Calculated properties

- Sn_In with added H near the a-HfO₂/a-In₂O₃ interface, 3.0 Å into the a-In₂O₃ from interface 1: TASK (remark: one site in one model; one charge is only metastable; the glass itself may hold the carrier; the same calculation in HSE06 missed its lab check) defect level (+3/+2) above EV of a-In₂O₃ -0.41 eV